* Co (cobalt) (Fm-3m), foreign Si atom on the (111) crystal face, surface: vicinal (332) (unreconstructed), step: B (close-packed, triangular microfacet), terrace width: 11.3 Å, coverage: 1 Si/7.3 Å of step, configuration: step-attached adatom: GGA-PBEsol (remark: converged only to about 0.04 eV) WF shift vs. the pristine surface 0.10 eV
* Al (aluminum) (Fm-3m), foreign In atom on the (111) crystal face, substitutional In in the topmost Al layer at the base of a close-packed step (type B, triangular microfacet), In–In spacing 8.5 Å along the step, unreconstructed vicinal (332) with 13.1 Å terraces: GGA-PBEsol (remark: converged only to about 0.04 eV) WF shift vs. the pristine surface -0.04 eV
* Ru (ruthenium) (P63/mmc), I atom adsorption on the (0001) surface, unreconstructed stepped (01-19), A/B alternating step sequence, 10.5 Å mean terrace width, I at the A step (close-packed, square microfacet) every 8.1 Å along the step, bonded to 2 edge, 2 foot and 1 terrace Ru: GGA-PBEsol (remark: converged only to about 0.04 eV) WF shift vs. the pristine surface -0.14 eV
* Cu (copper) (Fm-3m), foreign Ga atom on the (111) crystal face, vicinal (332) face without reconstruction, 11.7 Å terraces separated by close-packed B ledges (triangular microfacets), one Ga solute per 7.6 Å of ledge, replacing an outermost-layer Cu atom at the centre of the terrace: GGA-PBEsol (remark: converged only to about 0.04 eV) WF shift vs. the pristine surface -0.01 eV
* Ir (iridium) (Fm-3m), C atom adsorption on the (111) surface, C in a mid-terrace hcp site on unreconstructed vicinal (332), coordinated to 3 terrace Ir, close-packed B-type steps (triangular microfacet), terrace width 12.5 Å, one C per 8.1 Å of step: GGA-PBEsol (remark: converged only to about 0.04 eV) WF shift vs. the pristine surface 0.00 eV